Calculated properties

At the PET-MAD-S 1.6 (machine-learned potential) level, BiInTi6 (P-6m2) (remark: doubtful: the cell and its end members may not have kept one structure) shows an alloy formation enthalpy from the P63/mmc parent compounds Ti3In and Ti3Bi of -5.686 meV atom⁻¹.